SrCo2F6 (space group P-31m)
functional: DFT-HSE06
calculated band gap: 5.07 eV